diffusion of Sb along the fcc Ir Σ5 (210)[001] symmetric tilt GB | RPBE (remark: the same calculation in r2SCAN missed its lab check) | energy of substitutional Sb relative to the lowest-energy Sb configuration there 0.00 eV | ΔE(Sb_Ir–V_Ir) vs. the lowest-energy Sb configuration there 0.09 eV | interstitial or interstitialcy Sb defect energy, with the most stable Sb state there as zero 1.63 eV